Calculated properties

According to CCSD(T)//ωB97X-D3(BJ), gaseous Ge(OMe)4 (name: tetramethoxygermane) (remark: not checked against measurements) has an ionisation energy (vertical) of 10.55 eV, an IE_ad of 9.68 eV, an AEA of -0.14 eV and an anion VDE of 1.94 eV.

According to r2SCAN+rVV10, the band of the antisymmetric Si-C stretch of CH3 bonded to Si (mixed with the rock of CH3 bonded to Si; 2 modes per cell) at the reacting site after the step O-H* + SiMe3(NMe2) → O-SiMe3* + HNMe2 on hydroxyl-terminated bixbyite Y₂O₃(111) with 3.1 bridging OH groups per square nanometer (1.9 nm² surface cell) (remark: not checked against measurements; the product may have lower forms) has an out-of-plane IR intensity per cell of 0.4 km/mol.

At the transition-state theory with Eckart tunneling on PBE0-D3(BJ)//ωB97X-D3(BJ) level, the gas-phase insertion reaction of SiF₂ with RhH(CO)₄ giving Rh(SiHF₂)(CO)₄ (remark: the same calculation in ωB97M-V missed its lab check on rates; may be far slower at low pressure) shows a base-10 logarithm of the limiting high-pressure rate constant k∞ in cm³ molecule⁻¹ s⁻¹ at 100 °C of -23.9, a base-10 logarithm of the limiting high-pressure rate constant k∞ in cm³ molecule⁻¹ s⁻¹ at 200 °C of -22.0, a base-10 logarithm of the limiting high-pressure rate constant k∞ in cm³ molecule⁻¹ s⁻¹ at 300 °C of -20.7 and a base-10 logarithm of the limiting high-pressure rate constant k∞ in cm³ molecule⁻¹ s⁻¹ at 400 °C of -19.7.

At the HISS level, interstitial H in 3C-SiC (F-43m) (net spin 1 μB at charge 0 and 0 μB at charge -1, in a metastable form at charge 0) (remark: one charge is never the lowest (negative U); such values missed their lab check) shows a lattice relaxation energy in charge state 0, starting from the relaxed structure of charge state -1 of 0.61 eV, a Huang-Rhys parameter for charge state 0, from the relaxed geometry of charge state -1 of 8.5, an effective phonon energy ħΩ in charge state 0, along the 0/-1 configuration coordinate of 67 meV, a lattice relaxation energy in charge state -1, starting from the relaxed structure of charge state 0 of 0.59 eV, a Huang-Rhys parameter for charge state -1, from the relaxed geometry of charge state 0 of 8.2 and an effective phonon energy ħΩ in charge state -1, along the 0/-1 configuration coordinate of 68 meV.